Computed values

Task: estimate the DFT (r2SCAN) result for an O atom (bonded to 2 In and 1 Ga; 2.90 Å from the defect) at an O vacancy holding one H (charge +1; as H on metal; the missing O was bonded to 3 In and 1 Zn; nearest metals Zn at 2.0 Å, In at 2.0 Å, In at 2.7 Å, In at 3.1 Å and Ga at 3.3 Å) in amorphous InGaZnO4 (cooled at 3 K/ps) (remark: not checked against measurements; a learned potential made the glass; without the cell's charged background, about 0.2 eV higher per unit of positive charge; with the core hole its sign may differ).
Answer: initial-state O 1s binding-energy shift (relative to its element's mean in the defect-free film) 0.03 eV and initial-state O 1s binding-energy shift (relative to the same atom without the defect) 0.19 eV